DFT results

Crystal; Case; Method; Intrinsic atomic orbital charge on the central Al [e]; Intrinsic atomic orbital charge on the leaving As [e]; Al-Br Wiberg bond order (forming bond)
the second transition state in the aqueous cleavage of the Al-As bond of AlCl2(H2O)-AsH2 (a cluster model of AlAs) by HBr; "3 further explicit waters, etchant at 1 mol/L, its parts already together, direct path with no adduct; at this point: Al-Br forms and Al-As breaks"; ωB97M-V/SMD//B3LYP-D4; 1.19; 0.10; 0.12